Calculated properties

Calculations on the reaction O-[C5H13O2Si]* + MoO2Cl2 → O-MoOCl2(O[C5H13O2Si])* at a full inhibitor layer of trimethoxy(propyl)silane (bound by Si(nPr)(OMe)3 + H* → SiC5H13O2* + CH4O; 2.5 per nm²) on non-crystalline HfO<sub>2</sub> with 6.7 surface OH groups per square nanometer (in-plane cell area 1.19 nm², pressure of the gas 10 Pa) with transition-state theory on rev-vdW-DF2//r2SCAN+rVV10 (remark: not checked against measurements; an unconfirmed saddle; one patch of a glass that a learned potential made; with estimated vibrations) yield a log10 of the rate constant of the reaction from the adsorbed state in s⁻¹ (400 °C) of 3.1. With r2SCAN+rVV10, we obtain for the band of the rock of CH3 bonded to N (mixed with the C-C stretch of CH bonded to two C and Hf; the 2nd highest in wavenumber of 3 such; 3 modes per cell) at the reacting site after the step O-H* + HfCp(NMe2)3 → O-Hf(C5H5)(NMe2)2* + HNMe2 on Q³ α-cristobalite SiO<sub>2</sub>(101) surface (4.9 SiOH nm⁻²) (simulation cell of 1.6 nm²) (remark: not checked against measurements; the product may have lower forms) an infrared intensity (per cell, field normal to the surface) of 22 km/mol. With r²SCAN, we obtain for a pair made of a nitrogen-for-oxygen substitution and a nitrogen-for-oxygen substitution (N<sub>O</sub>–N<sub>O</sub>) in InGaZnO<sub>4</sub> in P2/m, no. 10 (Ga and Zn ordered in rows, charge +3, C1 symmetry, atom: one of the defect's two N, with 1 N and 1 In as neighbours) (remark: further local modes may be missing) an on-site force constant (stiffest axis, with all other atoms held) of 94.6 eV/Å², an on-site force constant (middle axis, with all other atoms held) of 6.93 eV/Å² and an on-site force constant (softest axis, with all other atoms held) of 3.28 eV/Å². Calculations on the reaction Rh(acac)(CO)2* → Rh(acac)(CO)* + CO* on Rh(111) precovered with 10.2 Si per nm² (1.57 nm² cell, acac: acetylacetonate) with r2SCAN+rVV10//rev-vdW-DF2 (remark: the same calculation in rev-vdW-DF2 missed its lab check on clean surfaces' barriers; the slab's lower magnetic state isn't used) yield an activation barrier from the adsorbed reactant of 0.88 eV and an energy of the transition state relative to the gas-phase reactant of -2.81 eV. Calculations on one Bi atom on a free-standing trigonal-prismatic (1H) WSe<sub>2</sub> monolayer missing two adjacent Se atoms from its upper face (adsorption site on approach from below) with r2SCAN+rVV10 yield a Bader charge of Bi of 0.07 e, a Hirshfeld moment of Bi of 2.67 μB, a net spin moment of 3 μB and a shortest Bi-Se distance of 3.70 Å. With r2SCAN on rescaled PBEsol geometries, we obtain for an isolated [111] wire in vacuum, 0.56 nm in diameter, of Co in Fm-3m, no. 225 (14-atom repeat unit, axial transport at 300 K) (remark: not checked against measurements; a lower magnetic state may have been missed) a ballistic conductance (Fermi level shifted by -0.2 eV) of 2.45 G₀, a ballistic conductance (Fermi level shifted by -0.1 eV) of 2.67 G₀, a ballistic conductance (Fermi level shifted by +0.1 eV) of 2.42 G₀ and a ballistic conductance (Fermi level shifted by +0.2 eV) of 3.22 G₀. With optB88-vdW//rev-vdW-DF2, we obtain for the reaction CH<sub>2</sub>C(CH<sub>2</sub>)CH<sub>2</sub>O* + O* → CH<sub>2</sub>C(CH<sub>2</sub>)CHO* + OH* on the Ru(10-11) surface (remark: the same calculation in rev-vdW-DF2 missed its lab check) an activation barrier from the separately adsorbed reactants of 1.57 eV. Calculations on N_O in amorphous Ga-Zn oxide (Ga:Zn = 1:5) (O site with Ga–O = 1.80 Å and Zn–O = 1.89, 1.98 Å before defect formation) with r²SCAN (remark: a learned potential made the glass; not checked against measurements, and a related check on crystals missed; the RPA puts such levels lower in energy; one site in one model) yield a transition level below conduction band (+1/-1) of 0.62 eV. Calculations on gaseous SnCl3(O2CH)⁻ (doublet, anion of: trichloro(formato)tin) with ωB97X-D3(BJ) yield a shortest Sn-Cl distance (center to ligand) of 2.392 Å, a longest Sn-Cl distance (center to ligand) of 2.478 Å, a shortest Sn-O distance (center to ligand) of 2.092 Å, a longest Sn-O distance (center to ligand) of 2.762 Å, a smallest Cl-Sn-Cl angle of 99 degrees and a largest Cl-Sn-Cl angle of 160 degrees. Calculations on Y<sub>5</sub>Ge<sub>4</sub> in Cmce, no. 64 (relaxed using the r2SCAN functional, b the shortest axis and a the longest) with PBEsol + Boltzmann transport with a constant mean free path (remark: not checked against measurements) yield a transverse orbital magnetoresistance Δρ/ρ (averaged over three axes, with field times mean free path at 100 T nm) of 2.6 %, a transverse orbital magnetoresistance Δρ/ρ (averaged over three axes, with field times mean free path at 1000 T nm) of 63 %, a longitudinal orbital magnetoresistance Δρ/ρ (averaged over three axes, with field times mean free path at 100 T nm) of 0.86 % and a longitudinal orbital magnetoresistance Δρ/ρ (averaged over three axes, with field times mean free path at 1000 T nm) of 15 %. Calculations on rutile TiO<sub>2</sub> ((110) film strained 50% of the way to the lattice of WO2, space group Imma) with HSE06 on r2SCAN+rVV10 geometries (remark: not checked against measurements) yield a computed band gap of 3.52 eV. Calculations on a Zn atom (neighbours O at 1.90, 1.94, 2.02 and 2.15 Å; nearest metal Zn at 2.78 Å; 1.58 Å from the defect) at an O vacancy (charge +1; the missing O was bonded to 2 Ga and 2 Zn; nearest metals Zn at 1.6 Å, Ga at 1.8 Å, Ga at 2.3 Å, Zn at 2.4 Å and Ga at 3.4 Å) in a-InGaZnO (In:Ga:Zn = 1:3:2) with HSE06 on r2SCAN geometries (remark: not checked against measurements; a learned potential made the glass; the isotropic part lacks core polarization; this form is never the stable one in HSE06) yield an isotropic ⁶⁷Zn hyperfine coupling of 57.3 MHz, a principal ⁶⁷Zn hyperfine value (smallest in size) of 51.1 MHz, a principal ⁶⁷Zn hyperfine value (middle in size) of 52.8 MHz and a principal ⁶⁷Zn hyperfine value (largest in size) of 67.8 MHz. With ωB97M-V//ωB97X-D3(BJ), we obtain for the gas-phase dissociative electron attachment e⁻ + Si(CH2SiMe3)Cl3 → SiCl3⁻ + CH2SiMe3 (remark: not checked against measurements) a thermochemical threshold energy at 0 K of 1.12 eV. Calculations on the gas-phase reaction SnMe3(OPh) → SnMe3 + OPh with ωB97M(2)//PBE0-D3(BJ) (remark: not checked against measurements) yield a bond dissociation enthalpy at 298 K of 296.8 kJ/mol. Calculations on the reaction WCl5 → WCl4* + Cl* at a full inhibitor layer of (dimethylamino)trimethylsilane (bound by SiMe3(NMe2) → SiC5H14N* + ½ H2; 2.0 per nm²) on clean tungsten (110) surface (in-plane cell area 1.48 nm², pressure of the gas 10 Pa) with transition-state theory on optB88-vdW//r2SCAN+rVV10 (remark: not checked against measurements; from a constrained structure, not a true saddle; the inhibitors move aside, over an unknown barrier; with estimated vibrations) yield a Arrhenius activation energy of the reaction from the adsorbed state (400 °C) of 0.50 eV, a log10 of the rate constant of the reaction from the adsorbed state in s⁻¹ (400 °C) of 9.5 and a log10 of the forward rate per site in s⁻¹, ignoring the reverse reaction (400 °C) of 4.0. With GGA-PBEsol, we obtain for random substitution of aluminum by nickel in NiAl in Pm-3m, no. 221 (11.8 defects per 100 lattice sites, i.e. 24% of the Al sublattice) (remark: a cell changed shape, which a film might not allow) a root-mean-square displacement of the atoms from their lattice sites of 0.09 Å and a largest principal strain against the perfect crystal at equal volume (in any cell, uncertain by up to 2 points) of 7.4 %. With r2SCAN+rVV10, we obtain for Gd-substituted wurtzite GaN (33.3% cation-site substitution) ((0001) growth plane, +2% biaxial strain, disorder represented by a single quasi-random Ga<sub>32</sub>Gd<sub>16</sub>N<sub>48</sub> supercell) an effective coordination number of Ga of 3.9, a mean bond length of Ga of 1.989 Å, an effective coordination number of Gd of 4.1, a mean bond length of Gd of 2.282 Å, an effective coordination number of N of 3.5 and a mean bond length of N of 2.039 Å. Calculations on the first transition state in the aqueous cleavage of the Ge-Ge bond of Ge(GeH3)(OH)2-GeH3 (a cluster model of germanium) by H3PO4 (3 further explicit waters, etchant at 1 mol/L, associative path; at this point: Ge-O forms and H transfer) with B3LYP-D4/C-PCM yield a Ge-Ge distance (bond to the leaving group) of 2.444 Å, a magnitude of the imaginary frequency of 55 cm-1, a Ge-O distance (forming bond) of 2.051 Å and an angle between the forming bond and the bond to the leaving group of 100 degrees. Calculations on a surface Si atom (bonded to 3 Co and 2 Si, and to O of the adsorbate; level with the adsorbate-free surface's top heavy atom; one of 2 alike) beside intact adsorbed SO2 on adsorbate-free CoSi<sub>2</sub>(111) cut to expose an intact Si-Co-Si sandwich layer (adsorbed at a surface density of 0.91 × 10¹⁴ per cm²) with r2SCAN on r2SCAN+rVV10 geometries yield a Bader charge of Si (ground state) of 1.13 e and a Bader charge of Si (with the core hole, counting its charge) of 0.31 e. Calculations on the reaction O-H* + O-SiH2Cl* → (O)2SiH2* + HCl (later ligand exchange; following O-H* + SiH2Cl2 → O-SiH2Cl* + HCl; the grafted Si is bonded to one O of the surface) on Si(100)-(2×1), with one OH and one H on each dimer, and every OH on the same side of the row (1.18 nm² cell) with ωB97M-V//r2SCAN+rVV10 (remark: not checked against measurements) yield a reaction energy (to the separated products) of 0.55 eV, a reaction energy (to the adsorbed products, before desorption) of 0.26 eV and a desorption energy of the gaseous product of 0.29 eV. Calculations on Pt<sub>i</sub> migration in β-Si<sub>3</sub>N<sub>4</sub> (path: the lowest for long-range travel along one line, charge 0) with r²SCAN (remark: not checked against measurements) yield a lowest principal value of the saddle's elastic dipole less the ground state's orientation average (positive if it expands the crystal) of -7.8 eV, a middle principal value of the saddle's elastic dipole less the ground state's orientation average (positive if it expands the crystal) of -0.7 eV and a highest principal value of the saddle's elastic dipole less the ground state's orientation average (positive if it expands the crystal) of 7.3 eV. Calculations on SiH<sub>4</sub> adsorbed on the clean Mo(110) surface (0.89 intact molecules per nm²) with r2SCAN+rVV10 (remark: partly dissociated, with a bond stretched by over 18%; at best metastable, as a reacted form is lower in r2SCAN+rVV10) yield a deformation energy of the surface of 0.17 eV, a deformation energy of the adsorbate of 2.63 eV, an interaction energy of the deformed adsorbate and surface of -5.58 eV, a nonlocal dispersion term of the adsorption energy of -0.28 eV, a zero-point energy change on adsorption of -0.03 eV and a highest harmonic wavenumber of the adsorbate of 2216 cm-1. Calculations on a boron-for-tungsten substitution (B<sub>W</sub>) in 2H-WS<sub>2</sub> in P6<sub>3</sub>/mmc, no. 194 with r2SCAN+rVV10 with HSE06 band edges (remark: this method missed its lab check) yield a transition level above valence band (0/-1) of 0.45 eV, a transition level below conduction band (0/-1) of 1.13 eV, a transition level above valence band (-1/-2) of 1.13 eV and a transition level below conduction band (-1/-2) of 0.45 eV. Calculations on the perovskite polymorph of SrZrO<sub>3</sub> ((110) epilayer, +2% equibiaxial strain, Pnma) with GGA-PBEsol (remark: not checked against measurements) yield a strain energy relative to the stress-free cell of 38.6 meV per formula unit and a mean in-plane stress (positive if tensile) of 4.7 GPa. Calculations on the Al_Ni substitution at the CSL Σ5 (210)[001] symmetric tilt boundary in CaF2-structured NiSi<sub>2</sub> (Ni-site substitution, d = 1.6 Å from the GB plane, GB area per solute 1.30 nm²) with r²SCAN (remark: not checked against measurements) yield a segregation energy from a substitutional site in bulk NiSi2 (negative if bound) of -0.21 eV. With r2SCAN + Boltzmann transport, we obtain for α-Ti<sub>3</sub>SiC<sub>2</sub> (remark: this method missed its lab check) a phonon-limited resistivity at 373 K (along a) of 23.5 μΩ cm, a phonon-limited resistivity at 373 K (along c) of 31.1 μΩ cm and a phonon-limited resistivity at 373 K (averaged over directions) of 25.6 μΩ cm. With a collision-limit estimate on ωB97M-V//PBE0-D3(BJ), we obtain for the gas-phase reaction Be(OiPr)2 → Be(OiPr) + OiPr (remark: not checked against measurements) a log10 of an upper bound on the high-pressure rate constant in s⁻¹ (200 °C) of -38.6, a log10 of an upper bound on the high-pressure rate constant in s⁻¹ (300 °C) of -28.4 and a log10 of an upper bound on the high-pressure rate constant in s⁻¹ (400 °C) of -21.3. Calculations on K at the Σ5 symmetric tilt grain boundary on the (310) plane with [001] tilt axis in fcc Au (area per solute atom of 0.54 nm²) with RPBE (remark: only its sign in r2SCAN was checked against measurements) yield a Rice-Wang change in the work of separation per solute atom (negative if embrittling) (solute at its most stable site on either fracture surface) of -1.07 eV. With r2SCAN ΔSCF on r2SCAN+rVV10 geometries, we obtain for a surface N atom (bonded to 3 Al, and to Al of the adsorbate; level with the adsorbate-free surface's top heavy atom; one of 2 alike) beside intact adsorbed AlCl3 on clean AlN(10-10) (adsorbed at a surface density of 1.08 × 10¹⁴ per cm²) (remark: its lab check passed, but had no case like this; at best metastable, as a reacted form is lower) a core-level N 1s binding energy (from the vacuum level of the adsorbate-free surface, calibrated to one measured line) of 401.30 eV, a core-level N 1s binding-energy shift (relative to the substrate's own line) of 0.20 eV, an initial-state part of the N 1s shift (relative to the substrate's own line) of 0.10 eV and a final-state (screening) part of the N 1s shift (relative to the substrate's own line) of 0.10 eV. With ωB97M-V//ωB97X-D3(BJ), we obtain for the gas-phase dissociation GaCl2(OSiH3)⁻ → GaCl2 + SiH3O⁻ (remark: not checked against measurements) a dissociation energy at 0 K of 2.98 eV. With r²SCAN, we obtain for a platinum-for-hafnium substitution (Pt<sub>Hf</sub>) in ordered Hf<sub>0.5</sub>Zr<sub>0.5</sub>O<sub>2</sub> in Pc, no. 7 (polar orthorhombic phase, Hf and Zr in alternate (001) planes, charge -2, atom: O with 2 Zr at 2.06 to 2.10 Å and 1 Hf at 2.14 Å, 2.9 Å from the defect) a Bader charge of O (ground state) of -1.27 e and a change in the Bader charge of O (from the perfect crystal) of 0.07 e. Calculations on a Si dangling bond (backed by two N and one O) with added F near the interface of Si4O5N2 on Si(001) (d<sub>int</sub> = 4.1 Å (in a-Si<sub>4</sub>O<sub>5</sub>N<sub>2</sub>, from interface #1)) with r²SCAN (remark: one site in one model; the site was built around H, so may be tight; a lower structure may be missing; not checked against measurements) yield a binding energy (positive if bound) relative to a free F atom (charge 0 before and after) of 5.60 eV, a binding energy (positive if bound) relative to a free F atom (Fermi level at the VBM of Si) of 5.60 eV, a binding energy (positive if bound) relative to a free F atom (Fermi level at mid-gap of Si) of 5.60 eV and a binding energy (positive if bound) relative to a free F atom (Fermi level at the CBM of Si) of 5.60 eV.